Calculations on LaKSiS$_{4}$ (P2$_{1}$, monoclinic) (calculated at 300 K) with r2SCAN+rVV10 yield a median phonon mean free path for heat conduction of 10 nm, a κ-weighted median phonon speed of 1.9 km/s and a median phonon scattering time for heat-carrying modes of 4.4 ps.

Calculations on rhombohedral Mg₂MnWO₆ (R3, #146) (at T = 300 K) with r2SCAN+U yield a median phonon mean free path for heat conduction of 49 nm, a κ-weighted median phonon speed of 3.4 km/s and a median phonon scattering time for heat-carrying modes of 12 ps.

With r2SCAN+rVV10, we obtain for ordered Ga$_{0.75}$Al$_{0.25}$Se (P6$_{3}$mc, hexagonal) (calculated at 300 K) a median phonon mean free path for heat conduction of 110 nm, a κ-weighted median phonon speed of 2.1 km/s and a median phonon scattering time for heat-carrying modes of 42 ps.

With r2SCAN, we obtain for AlZnIrTi (F-43m, cubic) (calculated at 300 K) a median phonon mean free path for heat conduction of 20 nm, a κ-weighted median phonon speed of 2.5 km/s and a median phonon scattering time for heat-carrying modes of 7.6 ps.